r²SCAN with semicore states run on amorphous InGaZnO4 quenched at 3 K/ps, O atom (bonded to 1 Ga and 3 Zn at 1.88 to 2.09 Å), pristine, quenched model 8 (remark: such values missed their lab check; a learned potential made the glass) finished: ¹⁷O C_Q = 1.93 MHz